Computed values

PBE run on YLaO₃ (P3m1, #156), at 5 gigapascals finished: V/N = 14.7 Å³/atom
optB88-vdW run on rocksalt CaS (Fm-3m, #225), +1.5% biaxial (001) strain at constant perpendicular cell length (remark: doubtful) finished: conduction-band effective mass = 0.44 mₑ
r²SCAN run on LiAg₃Cl₂Br₂ (R-3m, #166), at 1 gigapascals finished: calculated minimum direct band gap = 1.867 eV
LDA run on Ga₁₆Ni₇Ti₆ (Fm-3m, #225), at 6 gigapascals finished: N(E) within ~0.4 eV of EF = 0.438 states/eV per atom
r2SCAN+D3(BJ) run on ordered BeZnS₀.₅Te₁.₅ (Cm, #8), biaxially strained by +2% in the (001) plane finished: calculated energy gap = 1.72 eV
PBEsol run on Ni2CuSn (Ama2), +1% biaxial strain in the (001) plane finished: lattice parameter a = 4.279 angstrom, b-axis length = 9.315 angstrom, c-axis length = 5.201 angstrom, ρ = 9.602 g cm⁻³, mean NN distance = 2.522 angstrom, distance from copper to the closest atom in its first coordination shell = 2.492 angstrom
HSE06@PBE run on ordered InTe₀.₅Se₀.₂₅S₀.₂₅ (P3m1, #156), biaxially strained by -0.75% in the (0001) plane finished: calculated energy gap = 0.87 eV
PBE run on ordered CdS₀.₅Se₀.₅ (R-3m, #166), at 2 gigapascals (remark: doubtful) finished: N(E) within ~0.2 eV of EF = 0.102 states/eV per atom
GW (G0W0 from PBE) run on ordered In₀.₅Ga₀.₂₅Al₀.₂₅As (Pmm2, #25) finished: calculated energy gap = 0.92 eV
SevenNet-0 (machine-learned potential) run on Al2AsSb (R3m), +3% uniaxial strain along [11-20], other dimensions held finished: total energy per atom referenced to zero strain = 5.866 meV/atom, stress along the uniaxial loading direction (positive for tension) = 2.293 GPa
revPBE run on 4H-SiC (P6₃mc, #186), biaxially strained by +3% in the (0001) plane finished: total energy per atom referenced to zero strain = 30.36 meV/atom, avg. in-plane stress (+ = tension) = 14.92 GPa
revPBE run on WVHf (Imma, #74) finished: N(E) within ~0.2 eV of EF = 1.245 states/eV per atom
r²SCAN run on Ge2Y2Te5 (P-3m1) (remark: doubtful: it includes the strain energy of another functional's geometry) finished: formation energy = -0.88 eV/atom
MACE-MPA-0 (machine-learned potential) run on LaLuIn2O6 (R32) finished: lowest zone-center optical phonon frequency (negative if imaginary) = -173.8 cm-1
PBE run on cubic PbVO3 (Pm-3m), spins alternating (001) planes (remark: doubtful) finished: total energy referenced to the ferromagnetically initialised calculation = -0.47 meV per V atom
PET-MAD-S 1.6 (machine-learned potential) run on ordered W₀.₆Mo₀.₄N (P-6m2, #187) finished: V/N = 10.1 Å³/atom